Relaxed structures from a DFT study of interstitial H near the interface of orthorhombic Hf0.5Zr0.5O2(100) on amorphous Al2O3

They can include metastable forms and reference structures, such as a clean host or a free molecule. Learned potentials proposed many of the starting structures, and made any amorphous part.

A periodic cell (Al54HHf25O181Zr25, charge -1), relaxed in r2SCAN:
286
Lattice="11.3069 0 0 0.0483 11.343 0 0 0 24.4208" pbc="T T T"
O 6.188 1.605 0.086
O 7.105 3.974 0.051
O 3.615 8.192 0.112
O 7.521 8.699 0.114
O 4.483 10.781 0.095
O 1.385 3.419 0.168
O 4.685 4.489 0.216
O 8.617 6.128 0.159
O 10.075 10.093 0.376
O 8.962 2.181 0.485
O 11.122 6.466 0.514
O 1.809 10.998 0.525
Zr 6.412 11.112 0.961
Zr 1.899 1.66 1.148
Zr 4.134 6.396 1.059
Zr 8.856 4.262 1.157
Zr 11.095 8.338 1.242
Hf 1.064 5.078 1.426
Hf 5.53 3.05 1.462
Hf 7.543 7.222 1.513
Hf 3.249 9.738 1.468
Hf 9.863 0.623 1.554
O 3.777 1.827 1.797
O 8.165 10.946 1.958
O 10.642 4.036 2.07
O 1.55 8.593 2.063
O 5.926 6.16 2.223
O 9.436 7.924 2.415
O 0.405 1.137 2.5
O 2.79 5.637 2.526
O 5.086 10.213 2.469
O 7.301 3.41 2.562
O 6.056 1.218 2.692
O 3.865 7.996 2.729
O 1.616 3.398 2.784
O 8.362 5.674 2.796
O 10.576 10.266 2.845
O 0.365 6.398 3.1
O 7.09 8.537 3.111
O 2.64 10.937 3.122
O 9.38 1.759 3.215
O 4.86 3.936 3.217
Zr 4.342 0.648 3.737
Zr 8.811 9.649 3.724
Zr 11.135 2.888 3.796
Zr 2.118 7.419 3.802
Zr 6.58 5.128 3.875
Hf 7.545 1.842 4.087
Hf 3.056 4.081 4.124
Hf 9.877 6.356 4.092
Hf 5.323 8.647 4.102
Hf 0.805 10.885 4.105
O 3.151 2.021 4.625
O 0.943 8.844 4.638
O 7.706 11.112 4.609
O 9.968 4.321 4.665
O 5.422 6.6 4.697
O 0.128 1.264 5.13
O 2.391 5.815 5.135
O 9.203 8.078 5.094
O 4.677 10.386 5.119
O 6.914 3.529 5.192
O 5.781 1.301 5.348
O 1.277 3.546 5.415
O 8.072 5.83 5.392
O 3.555 8.118 5.385
O 10.362 10.329 5.404
O 8.815 2.008 5.84
O 4.321 4.286 5.838
O 11.107 6.534 5.817
O 6.6 8.825 5.811
O 2.071 11.074 5.838
Zr 1.915 1.794 6.448
Zr 8.703 4.087 6.433
Zr 4.224 6.354 6.435
Zr 11.009 8.599 6.42
Zr 6.493 10.898 6.395
Hf 9.968 0.566 6.696
Hf 7.756 7.415 6.746
Hf 3.249 9.694 6.748
Hf 5.447 2.862 6.755
Hf 0.954 5.119 6.771
O 8.315 10.714 7.244
O 3.765 1.687 7.286
O 10.523 3.962 7.334
O 6.082 6.229 7.274
O 1.551 8.559 7.269
O 0.431 1.089 7.744
O 2.716 5.659 7.713
O 7.207 3.397 7.769
O 9.521 7.942 7.774
O 5.046 10.179 7.795
O 6.145 1.133 7.995
O 8.468 5.671 8.022
O 3.908 7.94 8.015
O 10.674 10.175 8.018
O 1.558 3.393 8.072
O 0.364 6.343 8.433
O 9.357 1.512 8.459
O 4.854 3.963 8.49
O 7.163 8.491 8.478
O 2.68 10.782 8.502
Zr 2.119 7.393 9.024
Zr 4.407 0.551 9.054
Zr 10.858 2.807 9.066
Zr 6.64 5.1 9.052
Zr 8.854 9.731 9.069
Hf 0.819 10.853 9.31
Hf 7.594 1.894 9.414
Hf 3.041 3.979 9.387
Hf 9.91 6.421 9.397
Hf 5.385 8.544 9.417
O 3.192 1.921 9.912
O 5.396 6.52 9.86
O 0.934 8.832 9.907
O 7.688 11.133 9.943
O 10.468 4.521 10.21
O 2.416 5.742 10.23
O 0.185 1.213 10.353
O 9.274 8.127 10.431
O 6.727 3.531 10.504
O 4.745 10.297 10.516
O 8.107 5.826 10.594
O 10.317 10.445 10.64
O 5.724 1.287 10.697
O 3.526 8.049 10.685
O 1.453 3.463 10.856
O 6.77 8.863 11.049
O 8.839 1.874 11.198
O 4.283 4.242 11.249
O 11.146 6.719 11.227
O 2.11 10.899 11.199
Zr 8.665 3.934 11.38
Zr 1.926 1.565 11.561
Zr 4.081 6.247 11.659
Zr 11.084 8.776 11.663
Zr 6.542 10.871 11.694
Hf 0.733 5.042 11.855
Hf 7.867 7.428 11.954
Hf 5.427 2.793 12.145
Hf 3.403 9.548 12.11
Hf 10.065 0.589 12.215
O 5.949 6.768 12.384
O 2.287 5.967 12.713
O 8.462 10.667 12.707
O 3.473 1.987 12.764
O 10.368 4.214 12.782
O 1.53 8.572 12.811
O 0.405 1.678 12.963
O 7.154 3.467 12.975
O 6.169 0.954 13.19
O 9.693 8.128 13.168
O 5.218 9.803 13.207
O 11.139 10.379 13.159
H 9.338 5.313 13.293
O 8.469 5.808 13.318
O 3.836 7.686 13.451
O 7.398 8.254 13.843
O 1.36 3.902 13.935
Al 5.637 7.806 13.899
O 2.897 10.476 13.903
O 9.449 1.978 13.952
Al 10.976 2.998 13.987
Al 2.101 7.181 14.044
O 4.416 3.879 14.113
Al 8.676 9.522 14.082
Al 2.918 2.944 14.158
Al 1.237 9.946 14.211
Al 7.951 2.794 14.359
O 0.292 6.406 14.53
Al 6.431 0.382 14.825
O 5.94 6.117 14.846
Al 10.185 7.417 14.798
Al 7.673 5.808 14.925
Al 4.255 9.985 14.994
Al 4.47 5.211 15.208
O 1.594 8.456 15.301
O 7.79 10.577 15.266
Al 0.973 4.987 15.423
O 2.754 5.852 15.374
O 10.034 9.106 15.447
O 7.022 1.863 15.491
O 2.395 2.143 15.547
O 8.117 4.181 15.479
O 5.295 8.551 15.5
O 10.821 3.884 15.64
O 0.804 11.016 15.651
O 5.05 0.018 15.801
O 8.945 6.671 15.839
Al 1.683 0.956 16.502
O 3.268 9.966 16.518
Al 11.044 10.01 16.607
Al 9.397 4.004 16.714
O 4.451 4.916 16.964
Al 6.132 8.179 17.011
Al 2.237 8.674 16.952
Al 8.237 10.331 16.958
Al 7.335 2.014 17.19
O 9.085 2.348 17.314
O 1.177 5.252 17.252
O 6.67 6.477 17.428
O 7.861 8.669 17.372
Al 2.929 5.692 17.484
O 9.835 10.936 17.464
Al 4.362 11.036 17.483
Al 8.577 6.926 17.733
O 7.312 0.319 17.751
O 0.488 1.431 17.75
O 3.107 7.412 17.783
O 0.744 9.203 17.827
O 2.807 0.668 17.852
O 6.45 3.24 17.921
Al 5.943 4.879 17.919
O 5.349 9.449 17.932
O 9.006 5.104 18.036
Al 10.133 1.227 18.22
O 10.351 7.182 18.296
Al 0.233 5.878 18.625
O 5.07 0.326 19.006
Al 1.659 1.114 19.17
O 3.122 5.374 19.311
Al 0.063 8.37 19.321
Al 6.902 0.127 19.464
O 1.234 7.029 19.51
Al 5.003 9.254 19.616
O 5.868 4.972 19.683
O 7.99 6.847 19.726
O 10.198 2.128 19.787
O 1.68 2.868 19.752
O 10.869 4.756 19.807
Al 3.07 7.269 19.772
O 3.227 9.23 19.849
O 5.003 7.511 19.871
O 8.765 0.19 20.037
Al 9.053 5.152 19.978
O 0.533 11.216 19.974
O 9.839 8.934 20.147
O 4.45 2.861 20.328
O 8.124 3.718 20.326
Al 3.055 3.908 20.251
Al 4.452 1.105 20.449
O 6.803 1.651 20.367
Al 0.088 3.213 20.426
Al 6.316 6.492 20.352
O 6.422 10.041 20.36
O 2.77 0.572 20.509
Al 6.277 3.401 20.471
Al 8.595 1.989 20.644
Al 10.25 10.625 20.667
Al 2.062 10.272 20.754
O 0.833 8.97 20.985
Al 8.916 7.729 21.157
O 9.315 6.015 21.578
O 3.045 7.193 21.811
O 2.513 4.317 21.943
O 5.006 0.319 21.97
O 7.741 8.731 22.045
O 0.215 2.769 22.132
O 6.423 6.276 22.085
Al 6.329 10.319 22.112
O 6.227 3.537 22.284
O 8.734 2.077 22.409
O 0.466 6.374 22.442
Al 0.277 8.133 22.417
O 2.787 10.124 22.423
O 10.304 10.601 22.416
O 5.298 8.916 22.558
Al 2.127 5.925 22.651
Al 3.595 8.578 22.81
Al 1.792 3 22.925
O 9.869 8.014 22.898
Al 3.648 0.162 23.117
Al 6.59 7.8 23.123
Al 10.057 6.015 23.307
O 2.733 1.62 23.388
Al 7.285 2.503 23.401
Al 10.179 2.479 23.43
Al 6.045 4.994 23.41
Al 8.844 9.605 23.418
O 7.439 10.894 23.389
O 10.032 4.235 23.778
O 0.818 8.953 23.838
Al 0.252 10.697 23.828
O 11.143 1.115 24.244
O 5.909 6.699 24.335
O 2.408 5.851 24.38

A periodic cell (Al54HHf25O181Zr25, net moment 1 μB), relaxed in r2SCAN:
286
Lattice="11.3069 0 0 0.0483 11.343 0 0 0 24.4208" pbc="T T T"
O 7.106 3.955 0.026
O 6.19 1.592 0.075
O 8.612 6.119 0.147
O 3.61 8.181 0.107
O 7.513 8.698 0.115
O 4.479 10.775 0.088
O 1.374 3.406 0.152
O 4.688 4.48 0.216
O 10.075 10.079 0.373
O 8.995 2.176 0.506
O 11.122 6.449 0.507
O 1.808 10.982 0.517
Zr 6.421 11.093 0.932
Zr 4.135 6.386 1.05
Zr 1.906 1.648 1.127
Zr 8.861 4.248 1.139
Zr 11.097 8.319 1.227
Hf 1.069 5.065 1.411
Hf 9.873 0.612 1.541
Hf 5.536 3.038 1.45
Hf 7.543 7.21 1.499
Hf 3.249 9.731 1.456
O 3.783 1.817 1.789
O 8.166 10.944 1.959
O 10.647 4.038 2.065
O 1.548 8.59 2.059
O 5.927 6.155 2.22
O 9.438 7.915 2.41
O 0.413 1.13 2.488
O 2.793 5.632 2.521
O 5.09 10.206 2.462
O 7.307 3.404 2.55
O 6.063 1.211 2.69
O 3.866 7.992 2.725
O 1.63 3.389 2.772
O 8.367 5.666 2.787
O 10.577 10.26 2.851
O 0.372 6.401 3.092
O 7.093 8.532 3.103
O 2.644 10.931 3.119
O 9.393 1.751 3.216
O 4.873 3.928 3.212
Zr 4.351 0.635 3.717
Zr 8.804 9.653 3.704
Zr 11.145 2.885 3.777
Zr 2.114 7.424 3.785
Zr 6.589 5.122 3.861
Hf 7.556 1.837 4.068
Hf 3.069 4.078 4.107
Hf 9.88 6.363 4.068
Hf 5.326 8.65 4.083
Hf 0.804 10.891 4.093
O 3.168 2.013 4.616
O 0.941 8.854 4.64
O 7.711 11.11 4.617
O 9.999 4.331 4.655
O 5.438 6.609 4.69
O 0.145 1.271 5.128
O 2.411 5.817 5.126
O 9.214 8.089 5.086
O 4.686 10.386 5.118
O 6.938 3.524 5.186
O 5.799 1.298 5.364
O 1.308 3.545 5.402
O 8.092 5.827 5.377
O 3.553 8.122 5.376
O 10.361 10.365 5.426
O 8.837 2.012 5.828
O 4.344 4.28 5.837
O 11.126 6.556 5.808
O 6.622 8.843 5.801
O 2.084 11.072 5.833
Zr 1.952 1.78 6.405
Zr 8.748 4.078 6.414
Zr 4.228 6.358 6.407
Zr 11.007 8.625 6.4
Zr 6.509 10.898 6.387
Hf 9.98 0.607 6.721
Hf 5.498 2.868 6.744
Hf 0.965 5.137 6.723
Hf 7.766 7.415 6.71
Hf 3.261 9.69 6.739
O 6.085 6.244 7.247
O 3.791 1.7 7.288
O 10.586 3.97 7.297
O 1.54 8.569 7.289
O 8.319 10.806 7.303
O 0.457 1.098 7.738
O 2.736 5.647 7.715
O 7.266 3.401 7.775
O 9.526 7.941 7.763
O 5.054 10.19 7.799
O 6.154 1.144 8.033
O 8.457 5.663 7.99
O 3.906 7.946 7.999
O 10.653 10.192 8.029
O 1.616 3.378 8.052
O 9.402 1.753 8.485
O 4.899 3.967 8.489
O 0.379 6.278 8.452
O 7.166 8.497 8.453
O 2.689 10.795 8.498
Zr 4.396 0.572 9.047
Zr 6.627 5.155 9.019
Zr 2.126 7.377 9.011
Zr 11.112 2.853 9.056
Zr 8.846 9.706 9.083
Hf 0.826 10.811 9.296
Hf 7.608 1.851 9.422
Hf 3.099 4.002 9.364
Hf 9.888 6.387 9.353
Hf 5.387 8.575 9.404
O 5.368 6.531 9.824
O 3.193 1.959 9.927
O 0.932 8.8 9.912
O 10.064 4.359 9.994
O 7.714 11.171 9.967
O 2.439 5.721 10.248
O 0.194 1.18 10.313
O 7 3.579 10.377
O 9.306 8.107 10.42
O 8.061 5.886 10.548
O 4.742 10.325 10.512
O 10.306 10.429 10.631
O 5.739 1.342 10.715
O 1.308 3.469 10.725
O 3.523 8.058 10.665
O 6.791 8.893 11.001
O 8.891 2.018 11.165
O 4.359 4.228 11.221
O 11.12 6.597 11.189
O 2.108 10.903 11.189
Zr 1.892 1.544 11.536
Zr 4.106 6.271 11.643
Zr 8.633 4.167 11.662
Zr 11.068 8.751 11.654
Zr 6.52 10.863 11.709
Hf 0.808 5.045 11.897
Hf 7.888 7.426 11.963
Hf 3.393 9.537 12.114
Hf 10.015 0.61 12.169
Hf 5.36 2.747 12.208
O 5.915 6.84 12.339
O 10.46 4.106 12.666
O 2.352 5.933 12.736
O 8.45 10.68 12.703
O 3.447 1.968 12.752
O 1.51 8.534 12.795
O 0.402 1.619 12.94
O 7.114 3.402 12.988
O 8.335 5.724 13.105
O 9.684 8.089 13.142
O 11.116 10.355 13.12
O 6.128 0.929 13.219
O 5.201 9.805 13.183
O 3.821 7.71 13.435
O 7.385 8.283 13.821
O 9.431 1.954 13.906
Al 10.984 2.952 13.946
O 1.387 3.866 13.896
Al 5.631 7.812 13.888
O 2.866 10.457 13.896
O 4.431 3.813 14.117
Al 2.115 7.162 14.058
Al 8.682 9.52 14.084
Al 2.916 2.902 14.173
Al 1.2 9.923 14.199
Al 7.941 2.738 14.377
O 0.31 6.356 14.485
Al 7.683 5.75 14.744
O 5.937 6.096 14.791
Al 10.185 7.365 14.752
Al 6.411 0.357 14.853
Al 4.216 9.971 15.001
Al 4.486 5.179 15.193
O 2.773 5.824 15.347
O 1.583 8.429 15.292
O 7.792 10.573 15.27
O 8.136 4.163 15.417
Al 0.987 4.936 15.412
O 10.042 9.066 15.413
O 7 1.843 15.513
O 2.379 2.101 15.543
O 5.27 8.545 15.483
O 10.851 3.789 15.593
O 0.777 10.989 15.641
O 8.871 6.668 15.734
O 5.069 11.34 15.806
Al 1.668 0.916 16.503
O 3.234 9.952 16.52
Al 11.021 9.977 16.597
Al 9.405 4.026 16.673
H 10.44 5.728 16.689
O 4.471 4.884 16.945
Al 6.103 8.175 16.995
Al 2.218 8.646 16.951
Al 8.217 10.325 16.968
Al 7.332 2.011 17.209
O 1.238 5.176 17.243
O 9.082 2.361 17.283
O 6.615 6.495 17.436
O 7.842 8.659 17.351
Al 2.964 5.66 17.489
O 9.823 10.924 17.452
Al 4.338 11.017 17.491
O 0.481 1.416 17.742
Al 8.497 6.913 17.724
O 7.308 0.315 17.764
O 3.102 7.387 17.768
O 0.713 9.159 17.813
O 2.79 0.647 17.857
Al 5.961 4.87 17.913
O 5.327 9.438 17.922
O 6.427 3.213 17.95
O 8.841 5.079 18.014
Al 10.125 1.231 18.179
O 10.302 7.134 18.29
Al 0.232 5.839 18.575
O 5.054 0.302 19.008
Al 1.644 1.097 19.173
O 3.129 5.359 19.312
Al 0.043 8.334 19.316
Al 6.885 0.105 19.474
O 1.213 6.99 19.478
Al 4.978 9.24 19.608
O 1.657 2.854 19.747
O 10.817 4.712 19.722
O 5.864 4.965 19.675
O 7.958 6.849 19.722
O 10.172 2.081 19.771
Al 3.054 7.25 19.766
O 3.2 9.215 19.827
O 4.973 7.502 19.875
Al 9.014 5.137 19.954
O 0.522 11.19 19.971
O 8.725 0.15 20.073
O 9.826 8.911 20.132
Al 3.038 3.889 20.244
O 4.433 2.843 20.309
O 8.113 3.689 20.325
Al 6.289 6.487 20.349
Al 4.438 1.09 20.446
O 6.78 1.63 20.373
Al 0.053 3.192 20.398
Al 6.259 3.384 20.439
O 6.4 10.011 20.354
O 2.754 0.557 20.512
Al 8.574 1.956 20.646
Al 2.042 10.251 20.744
Al 10.233 10.604 20.657
O 0.824 8.933 20.968
Al 8.899 7.711 21.143
O 9.311 5.997 21.551
O 3.028 7.177 21.803
O 2.5 4.297 21.935
O 4.996 0.304 21.966
O 7.736 8.722 22.044
O 0.188 2.758 22.11
O 6.414 6.271 22.081
Al 6.319 10.302 22.103
O 6.193 3.535 22.259
O 8.71 2.059 22.415
O 0.457 6.348 22.432
Al 0.268 8.109 22.407
O 2.773 10.103 22.414
O 10.298 10.57 22.408
Al 2.119 5.903 22.642
O 5.288 8.902 22.56
Al 3.583 8.559 22.802
Al 1.768 2.978 22.904
O 9.861 7.989 22.892
Al 3.634 0.144 23.105
Al 6.583 7.792 23.119
Al 10.048 5.999 23.285
O 2.718 1.603 23.379
Al 7.237 2.499 23.352
Al 10.165 2.463 23.423
Al 6.04 4.988 23.397
Al 8.844 9.591 23.405
O 7.431 10.88 23.382
O 10.024 4.223 23.764
O 0.813 8.932 23.828
Al 0.249 10.677 23.815
O 11.145 1.095 24.223
O 5.911 6.689 24.334
O 2.41 5.837 24.371

A periodic cell (Al54HHf25O181Zr25, charge +1), relaxed in HSE06:
286
Lattice="11.3069 0 0 0.0483 11.343 0 0 0 24.4208" pbc="T T T"
O 6.212 1.598 0.096
O 7.115 3.968 0.054
O 3.62 8.179 0.113
O 7.528 8.688 0.108
O 4.49 10.778 0.094
O 1.392 3.4 0.179
O 4.704 4.496 0.23
O 8.63 6.113 0.171
O 10.074 10.083 0.385
O 8.983 2.19 0.488
O 11.138 6.47 0.519
O 1.814 10.995 0.519
Zr 6.417 11.107 0.94
Zr 4.146 6.385 1.05
Zr 1.913 1.642 1.135
Zr 8.87 4.253 1.145
Zr 11.1 8.328 1.227
Hf 1.074 5.071 1.415
Hf 9.87 0.621 1.545
Hf 5.539 3.042 1.459
Hf 7.553 7.216 1.501
Hf 3.247 9.732 1.456
O 3.779 1.825 1.812
O 8.158 10.962 1.966
O 10.647 4.057 2.083
O 1.535 8.612 2.076
O 5.926 6.193 2.239
O 9.449 7.926 2.418
O 0.414 1.143 2.489
O 2.794 5.647 2.519
O 5.085 10.217 2.463
O 7.305 3.415 2.557
O 6.054 1.218 2.703
O 3.853 8.004 2.735
O 1.623 3.402 2.789
O 8.363 5.673 2.799
O 10.56 10.286 2.865
O 0.382 6.413 3.104
O 7.102 8.552 3.102
O 2.649 10.949 3.117
O 9.398 1.778 3.207
O 4.88 3.957 3.211
Zr 4.348 0.631 3.715
Zr 8.8 9.652 3.7
Zr 11.146 2.89 3.773
Zr 2.111 7.426 3.781
Zr 6.59 5.126 3.853
Hf 7.559 1.838 4.064
Hf 3.071 4.084 4.105
Hf 9.885 6.362 4.072
Hf 5.329 8.643 4.079
Hf 0.806 10.889 4.092
O 3.198 2.024 4.635
O 7.738 11.113 4.636
O 10.019 4.337 4.672
O 5.46 6.614 4.713
O 0.962 8.859 4.661
O 0.158 1.275 5.121
O 2.419 5.823 5.124
O 9.222 8.094 5.088
O 4.699 10.382 5.114
O 6.941 3.527 5.17
O 5.812 1.288 5.37
O 1.319 3.543 5.409
O 8.104 5.82 5.395
O 3.563 8.116 5.385
O 10.383 10.359 5.439
O 8.855 2.028 5.817
O 4.351 4.3 5.837
O 11.136 6.572 5.816
O 6.636 8.853 5.804
O 2.102 11.088 5.831
Zr 1.957 1.779 6.391
Zr 8.75 4.069 6.404
Zr 4.228 6.356 6.399
Zr 11.011 8.62 6.397
Zr 6.511 10.886 6.375
Hf 9.985 0.606 6.708
Hf 5.488 2.867 6.722
Hf 0.964 5.138 6.718
Hf 7.765 7.412 6.712
Hf 3.257 9.687 6.734
O 3.778 1.721 7.314
O 10.581 3.989 7.311
O 6.077 6.265 7.267
O 1.533 8.586 7.315
O 8.312 10.835 7.324
O 0.459 1.106 7.727
O 7.253 3.397 7.729
O 2.729 5.663 7.712
O 9.527 7.941 7.766
O 5.046 10.194 7.794
O 6.127 1.136 8.027
O 8.438 5.663 8.025
O 3.899 7.945 8.01
O 10.646 10.194 8.034
O 1.618 3.382 8.05
O 9.413 1.764 8.466
O 4.906 3.987 8.483
O 0.382 6.283 8.467
O 7.176 8.518 8.459
O 2.695 10.806 8.501
Zr 4.379 0.572 9.043
Zr 11.128 2.841 9.026
Zr 6.618 5.149 9.005
Zr 2.125 7.37 9.008
Zr 8.854 9.698 9.068
Hf 0.831 10.795 9.293
Hf 7.601 1.802 9.351
Hf 3.107 3.994 9.357
Hf 9.889 6.367 9.365
Hf 5.382 8.577 9.384
O 5.408 6.538 9.848
O 0.953 8.799 9.937
O 3.207 1.966 9.957
O 10.081 4.33 9.998
O 7.72 11.152 9.978
O 2.468 5.718 10.25
O 0.205 1.171 10.298
O 7.062 3.547 10.278
O 9.304 8.098 10.419
O 4.761 10.322 10.506
O 8.088 5.839 10.638
O 10.316 10.412 10.64
O 5.739 1.343 10.726
O 1.306 3.47 10.717
O 3.549 8.048 10.669
O 6.798 8.891 11.018
O 8.909 1.996 11.127
O 4.39 4.229 11.229
O 11.135 6.604 11.19
O 2.131 10.921 11.197
Zr 1.872 1.549 11.524
Zr 8.623 4.009 11.563
Zr 4.13 6.271 11.637
Zr 11.076 8.738 11.657
Zr 6.513 10.87 11.704
Hf 0.834 5.053 11.884
Hf 7.865 7.457 11.938
Hf 3.402 9.532 12.115
Hf 10.025 0.579 12.172
Hf 5.294 2.713 12.249
O 5.956 6.792 12.366
O 10.409 4.224 12.697
O 2.368 5.941 12.726
O 8.445 10.675 12.716
O 3.386 1.978 12.788
O 1.517 8.536 12.797
O 0.36 1.676 12.911
O 7.084 3.417 12.946
O 9.691 8.076 13.149
O 11.142 10.364 13.107
O 6.103 0.916 13.219
O 5.224 9.783 13.17
O 8.42 5.695 13.264
H 9.371 5.47 13.355
O 3.839 7.695 13.423
O 7.404 8.229 13.842
O 9.399 2.035 13.865
Al 10.95 3.008 13.941
O 1.342 3.904 13.879
Al 5.635 7.805 13.893
O 2.89 10.434 13.903
O 4.393 3.801 14.144
Al 2.12 7.167 14.052
Al 8.667 9.51 14.092
Al 2.856 2.925 14.197
Al 1.218 9.927 14.207
Al 7.901 2.784 14.367
O 0.301 6.385 14.486
O 5.915 6.081 14.801
Al 10.226 7.43 14.805
Al 6.405 0.345 14.854
Al 7.652 5.805 14.94
Al 4.224 9.954 15.025
Al 4.455 5.176 15.21
O 2.745 5.82 15.343
O 1.583 8.433 15.294
O 7.767 10.547 15.269
Al 0.963 4.974 15.417
O 10.047 9.113 15.405
O 7.01 1.832 15.49
O 8.098 4.167 15.468
O 5.287 8.533 15.492
O 2.265 2.182 15.576
O 10.8 3.877 15.591
O 0.791 11.004 15.635
O 8.963 6.658 15.785
O 5.059 11.341 15.805
Al 1.624 0.95 16.529
O 3.248 9.938 16.535
Al 11.028 10.015 16.605
Al 9.392 3.967 16.706
O 4.436 4.91 16.961
Al 6.122 8.161 17.012
Al 2.212 8.649 16.96
Al 8.207 10.309 16.967
Al 7.332 2 17.192
O 1.165 5.248 17.233
O 9.079 2.318 17.324
O 6.679 6.447 17.377
O 7.852 8.638 17.35
O 9.801 10.906 17.446
Al 2.917 5.672 17.508
Al 4.331 11.021 17.498
O 7.281 0.303 17.738
Al 8.577 6.905 17.726
O 2.779 0.663 17.847
O 0.433 1.367 17.786
O 3.099 7.392 17.771
O 0.722 9.192 17.813
O 6.443 3.236 17.885
Al 5.935 4.866 17.913
O 5.349 9.439 17.93
O 9.027 5.093 18.009
Al 10.074 1.168 18.3
O 10.342 7.179 18.28
Al 0.219 5.875 18.612
O 5.051 0.315 19.01
Al 1.632 1.098 19.183
O 3.11 5.36 19.317
Al 0.052 8.362 19.317
Al 6.881 0.133 19.453
O 1.228 7.027 19.486
Al 5.009 9.242 19.618
O 5.86 4.957 19.674
O 7.987 6.821 19.713
O 10.203 2.161 19.81
O 1.68 2.857 19.752
O 10.869 4.765 19.805
Al 3.065 7.263 19.773
O 3.231 9.214 19.85
O 8.819 0.221 19.944
O 5.009 7.498 19.857
Al 9.055 5.149 19.974
O 0.524 11.195 19.991
O 9.832 8.922 20.148
O 4.451 2.845 20.338
O 8.111 3.727 20.322
Al 3.054 3.893 20.256
O 6.822 1.645 20.363
Al 0.099 3.23 20.436
Al 6.313 6.471 20.353
O 6.43 10.046 20.357
O 2.753 0.554 20.51
Al 4.428 1.091 20.452
Al 6.272 3.393 20.482
Al 8.603 2.011 20.642
Al 10.25 10.606 20.669
Al 2.059 10.25 20.756
O 0.825 8.954 20.982
Al 8.912 7.715 21.155
O 9.315 6.011 21.575
O 3.041 7.183 21.807
O 2.511 4.306 21.944
O 4.994 0.308 21.966
O 7.74 8.721 22.04
O 0.222 2.775 22.14
O 6.42 6.268 22.086
Al 6.315 10.312 22.111
O 6.23 3.532 22.291
O 8.736 2.075 22.41
O 0.468 6.368 22.449
Al 0.271 8.124 22.417
O 2.784 10.106 22.424
O 10.275 10.581 22.418
Al 2.128 5.915 22.649
O 5.297 8.902 22.551
Al 3.596 8.562 22.806
Al 1.796 2.992 22.931
O 9.866 7.999 22.903
Al 3.639 0.147 23.116
Al 6.591 7.792 23.117
Al 10.061 6.012 23.302
O 2.734 1.61 23.401
Al 7.291 2.505 23.397
Al 10.187 2.479 23.426
Al 6.059 4.991 23.413
Al 8.84 9.589 23.412
O 7.421 10.875 23.396
O 10.04 4.235 23.786
O 0.808 8.951 23.839
Al 0.237 10.687 23.823
O 11.14 1.1 24.237
O 5.925 6.692 24.34
O 2.425 5.835 24.376
